| Crystal | Case | Method | Calculated min. direct gap [eV] |
|---|---|---|---|
| InTe (indium(II) telluride) | isolated sheet | HSEsol | 2.398 |